With ωB97M-V/SMD//B3LYP-D4 with no outer waters, we obtain for aqueous-phase [Zr(HPO$_4$)$_2$(OH)(H$_2$O)$_2$]− (pentagonal bipyramidal, singlet, ligand bound by 4 phosphoryl O, protonated at phosphoryl O ×2; ligand, in any protonation state: phosphate) a lowest zirconium–phosphoryl O Wiberg bond order of 0.49, a highest Wiberg index of the Zr–O(phosphoryl) bonds to the ligand of 0.52, a Wiberg bond index (WBI) between Zr and the hydroxo ligand of 0.94, a minimum zirconium–water Wiberg bond index of 0.28 and a highest Wiberg bond index (WBI) between Zr and a coordinated water molecule of 0.34.

With HSE06 ΔSCF, we obtain for an O atom (bonded to 1 S at 1.61 Å and 2 Ga at 1.96 to 2.05 Å; bonded to the added S; 2.5 Å into the amorphous InGaZnO4 from the interface) at an O vacancy with added S (charge +6; 2.3 Å into the amorphous InGaZnO4 from the interface) in a stack of amorphous Al2O3 on amorphous InGaZnO4 (remark: atoms' shifts narrowly missed their lab check; one small model of the interface; includes a wider rearrangement of the stack; an unsure alignment; atoms move off their sites; the passivant doesn't stay bonded at the defect) a ΔE$_B$(O 1s) referenced to the average line position inside the a-InGaZnO$_4$ layer without the defect of 3.63 eV.

With r²SCAN, we obtain for a germanium vacancy (V_Ge) in the vicinity of the Ge(001)-SiO$_2$ interface (d = 4.9 Å into Ge from interface 1, 4 bonded Ge neighbours) (remark: one site in one model; one charge is only metastable; a nearby site is lower; a lower state of another sort isn't counted; not converged with the cell's size; the same calculation in HSE06 missed its lab check) an ε(-3/-4) − E$_{VBM}$, Ge of 0.82 eV.

Calculations on an ordinary Si–Si bond carrying an added Cl atom near the SiO$_2$/Si(001) interface, with the SiO$_2$ nitrided (1.2 angstroms inside the silicon from interface 1) with HISS (remark: one site in one model; not checked against measurements) yield a BE relative to gas-phase atomic Cl (E$_F$ − E$_V$ = 0 in Si, positive = favorable binding) of 2.22 eV, a chlorine binding energy referenced to the free atom for a Fermi level in the middle of the silicon band gap (positive when bound) of 1.51 eV and a binding energy E$_b$ with respect to a free Cl atom (E$_F$ at the Si CBM, E$_b$ > 0 if bound) of 2.14 eV.

With harmonic transition-state theory on optB88-vdW//rev-vdW-DF2, we obtain for the reaction Co(iPr-dad)2* → Co(CH3CH(CH3)NCHCNCH(CH3)CH3)(iPr-dad)* + H* on Co/Si-terminated CoSi(100) precovered with 10.2 H per nm² (1.56 nm² cell, iPr-dad: 1,4-diisopropyl-1,4-diazabutadiene) (remark: the same calculation in rev-vdW-DF2 missed its lab check on clean surfaces' barriers; may be too fast, as any rise to the separated fragments isn't counted) a log10(k$_f$/s⁻¹) at 200 °C of -4.3, a log10(k$_f$/s⁻¹) at 300 °C of -1.4 and a log10(k$_f$/s⁻¹) at 400 °C of 0.7.

Calculations on the reaction O-AlMe(OiPr)* + H2O → O-AlMe(OH)* + iPrOH (co-reactant's ligand exchange; following O-H* + AlMe2(OiPr) → O-AlMe(OiPr)* + CH4; the grafted Al is bonded to one O and one OH of the surface) on α-cristobalite SiO2(101) with 4.9 single silanols per nm² (1.63 nm² cell) with rev-vdW-DF2//r2SCAN+rVV10 (remark: r2SCAN+rVV10 missed its lab check on barriers) yield an activation energy E$_a$ measured from the adsorbed state of 0.26 eV, a relative energy of the TS (separated reactants = 0) of -0.66 eV, a reverse barrier from the adsorbed products of 0.06 eV and an effective barrier with desorption included (largest climb from any state to a later one along the reaction path) of 1.47 eV.

With HSE06, we obtain for Mn in an interstitial position in tetragonal hafnium(IV) oxide (remark: this charge state isn't settled) a r$_{min}$(Mn–O), charge state q = 0 of 2.16 Å, a r$_{min}$(Mn–O), charge state q = -1 of 2.16 Å and a r$_{min}$(Mn–O), charge state q = -2 of 2.01 Å.

With rev-vdW-DF2, we obtain for Fe(C$_{11}$H$_{16}$N)$_2$ in solid form (molecular lattice, space group P21212, primitive-cell Z = 2) a ρ$_{calc}$ of 1.337 g/cm³, a shortest lattice parameter of 6.726 Å, a second-largest lattice constant of 10.248 Å, a longest unit-cell edge of 13.710 Å and a lowest optical phonon frequency at Γ of 27 cm-1.

With a collision-limit estimate on ωB97M-V//PBE0-D3(BJ), we obtain for the gas-phase reaction InMe2(OtBu) → InMe(OtBu) + Me (remark: not checked against measurements) a log10 of an upper bound on the high-pressure rate constant in s⁻¹ at 400 °C of -2.0.

With LAK on r2SCAN geometries, we obtain for an O atom (bonded to 3 Ga; 2.79 Å from the defect) at interstitial H (charge -1; as a hydroxyl; nearest metals Zn at 2.2 Å, Ga at 2.6 Å, Ga at 2.7 Å, Ga at 2.8 Å and Ga at 2.9 Å) in amorphous Ga-Zn oxide (Ga:Zn = 5:1) (remark: such values missed their lab check; a learned potential made the glass; metals trap two of the electrons; includes a lasting rearrangement of the glass) a C_Q (e²qQ/h) of ¹⁷O of 4.37 MHz.

With r2SCAN+rVV10, we obtain for the TiB$_2$/o-HfO$_2$/TiB$_2$ stack in short circuit ((001)-oriented Pca2_1 film, Ti-terminated (0001) electrodes) (8-cation-layer film, TiB$_2$ (AlB$_2$ structure) strained to the film lattice, abrupt monodomain model, polarization referenced to the cubic fluorite phase and pointing from the first layer to the last) (remark: not checked against measurements) a layer-resolved density of states at E$_F$ for cation layer 1 of 0.13 per eV per cation, a layer-resolved density of states at E$_F$ for cation layer 2 of 0.0085 per eV per cation, a layer-resolved density of states at E$_F$ for cation layer 3 of 0.00062 per eV per cation, a layer-resolved density of states at E$_F$ for cation layer 4 of 0.00019 per eV per cation, a layer-resolved density of states at E$_F$ for cation layer 5 of 0.00083 per eV per cation and a layer-resolved density of states at E$_F$ for cation layer 6 of 0.013 per eV per cation.

Calculations on [Mn(SO$_4$)$_2$(H$_2$O)$_4$]2- in aqueous media (octahedral, sextet, ligand bound by 2 sulfuryl O; ligand, in any protonation state: sulfate) with B3LYP-D4/C-PCM with no outer waters yield a max. harmonic vib. freq. of 3809 cm-1.

Calculations on Si-O bond breaking by acid hydrolysis (H$_3$O⁺, aqueous) in the Si(OH)F$_2$-OSiH$_3$ cluster model of SiO$_2$ (1 extra explicit H2O, 1 M etchant, associative mechanism) with PBE0-D3(BJ)/SMD//B3LYP-D4 (remark: this method missed its lab check; the change with temperature is unreliable; with so few waters the barrier may be far off) yield a log₁₀(k$_{TST}$/s⁻¹) per bond (80 °C, [etchant] = 1 M) of -4.2 and a log₁₀(k$_{TST}$/s⁻¹) per bond (160 °C, [etchant] = 1 M) of -2.6.

With r2SCAN+rVV10 on rev-vdW-DF2 geometries, we obtain for an ordered monolayer of the carboxylic acid C7HF5O2 (R-COOH → RCOO* + H*, R = pentafluorophenyl, H* on a surface anion) on adsorbate-free monoclinic ZrO$_2$($\bar{1}$11) surface (remark: not checked against measurements; a small difference, which magnifies errors) a ΔE$_{rxn}$ per additional molecule for a coverage change from 2.25 to 3.38 nm⁻² (exothermic if negative) of -2.9 eV.

Calculations on an O atom (bonded to 1 O at 1.44 Å and 2 Hf at 2.23 to 2.25 Å; 2.8 Å from the defect's centre; 1.2 Å into the amorphous HfO2 from the interface) at In on Hf's site (charge +1; 0.6 Å into the amorphous HfO2 from the interface) in a stack of a-HfO$_2$ on a-InGaZn$_4$O$_7$ with HSE06 ΔSCF (remark: atoms' shifts narrowly missed their lab check; one small model of the interface; includes a wider rearrangement of the stack) yield an O 1s CLS vs. the same atom with the defect absent of 2.05 eV.

Calculations on the reaction Co(CH3N(CH3)CH2CHN(CH3)CH3)Cl2* → CoCl2* + CH3N(CH3)CH2CHN(CH3)CH3* on Si-terminated CoSi2(111) with harmonic transition-state theory on optB88-vdW//rev-vdW-DF2 (remark: the same calculation in rev-vdW-DF2 missed its lab check on barriers) yield a log10 k$_b$ (s⁻¹ per site, unit coverages) at 300 °C of 10.1.

With r2SCAN+rVV10, we obtain for a wurtzite Al$_{0.67}$Sc$_{0.33}$N(0001) thin-film capacitor with its top and bottom Mo(110) electrodes shorted together (8 cation planes thick, ordered alloy with zigzag chains of the rarer cation, bcc Mo strained to fit the film, single domain, with Si in place of all the outermost cations at its top interface, polarized away from the top interface, planes counted from the interface that the polarization points away from) (remark: not checked against measurements; an interface reacted) a layer-averaged cation Bader charge (cation layer 1) of 2.37 e, a layer-averaged cation Bader charge (cation layer 2) of 2.22 e, a layer-averaged cation Bader charge (cation layer 3) of 2.23 e, a layer-averaged cation Bader charge (cation layer 4) of 2.22 e, a layer-averaged cation Bader charge (cation layer 5) of 2.22 e and a layer-averaged cation Bader charge (cation layer 6) of 2.22 e.

With r2SCAN molecular dynamics, we obtain for the recoil ejection of Zn from the surface of non-crystalline InGaZnO$_4$ with OH, rearranged, then with 3.4 chlorine per nm² replacing OH (kick along the outward normal to the Zn atom, which has 3 Zn-O and 1 Zn-Cl bonds to the surface and lies 1.79 Å below the highest atom, 1.16 nm² cell at 0 K, one trajectory after a recoil of 14.59 eV, the departing fragment being the kicked atoms with any ligands that hung on them, less any that have broken away) (remark: a learned potential made the glass) a magnetic moment within the departing fragment's atomic spheres at 8.22 fs of 0.00 Bohr magnetons, a magnetic moment within the departing fragment's atomic spheres at 16.91 fs of 0.00 Bohr magnetons, a magnetic moment within the departing fragment's atomic spheres at 24.41 fs of 0.00 Bohr magnetons, a magnetic moment within the departing fragment's atomic spheres at 33.41 fs of 0.00 Bohr magnetons, a magnetic moment within the departing fragment's atomic spheres at 43.91 fs of 0.00 Bohr magnetons and a magnetic moment within the departing fragment's atomic spheres at 54.41 fs of 0.00 Bohr magnetons.

Calculations on the reaction Si-H* + AlH3(NMe3) → Si-AlH2(NMe3)* + H2 (ligand exchange on a hydrogen-ended surface) on H:Si(100)-2×1 with both atoms of every dimer singly terminated (1.18 nm² surface cell) with HSE06-D3(BJ)//r2SCAN+rVV10 with a ωB97M-V cluster correction (remark: not checked against measurements; includes a rearrangement after desorption) yield a desorption energy of the gas-phase product of -0.06 eV.

Calculations on B-site Bi in cubic boron monoarsenide (F$\bar{4}$3m, No. 216) (most stable geometry for each charge state) with HSE06 (remark: not checked against measurements) yield a relaxation volume in charge state 0 of 27.9 Å3, a formation energy sensitivity to equibiaxial tensile strain in the (001) plane for the defect with charge 0, ∂E$_{form}$/∂ε of -386 meV/%, a strain derivative of the defect formation energy for uniaxial stress along [110] (tensile strain positive), charge state 0, minimum over defect orientations of -215 meV/% and a strain derivative of the defect formation energy for uniaxial stress along [110] (tensile strain positive), charge state 0, maximum over defect orientations of -164 meV/%.

With ωB97X-D3(BJ), we obtain for the silylation channel of the gas-phase NbI$_5$ + SiHCl$_3$ reaction leading to Nb(SiCl$_3$)I$_4$ + HI a 298 K reaction entropy at 1 bar of -24.6 J/(mol K) and a zero-point vibrational energy contribution to the heat of reaction of -7.9 kJ/mol.

With HSE06-D3(BJ)//r2SCAN+rVV10, we obtain for the reaction Cl(g) + H* → HCl(g) (abstraction by a radical) at a surface Ge atom on H-covered Ge(001)-2×1 (2.56 nm² cell) (remark: not checked against measurements; an electron probably moves on adsorption; other bonds change too; the surface has already gained unpaired spins) an energy of adsorption before reaction, with negative values for bound states of -1.77 eV.

With HSE06, we obtain for a defect pair of Si-site P and a Hf-site vacancy in zircon-type hafnium(IV) silicate (charge 0, spin 1/2, about C1 symmetry, nucleus: Si with 4 O at 1.61 to 1.70 Å, 1.7 Å from the atom with the most spin) (remark: this charge is never the stable one; the isotropic part lacks core polarization) a ²⁹Si A-tensor principal component of least magnitude of 30.9 MHz, a median-magnitude eigenvalue of A(²⁹Si) of 33.6 MHz and a largest-magnitude principal component of A(²⁹Si) of 34.3 MHz.

Calculations on [Zr(C$_2$H$_5$NO$_2$)(OH)$_2$(H$_2$O)$_4$]²⁺ = [Zr(C$_2$H$_4$NO$_2$)(OH)$_2$(H$_2$O)$_3$]⁺ + H$_2$O + H⁺ (aqueous) (ligand, in any protonation state: glycinate) with PBE0-D3(BJ)/SMD//B3LYP-D4 with no outer waters and a literature proton hydration energy (remark: the same calculation in ωB97M-V/SMD missed its lab check; the method's mean absolute error on like measurements is 4.1 log units) yield a negative base-10 logarithm of the acid dissociation constant at 25 °C of -1.1.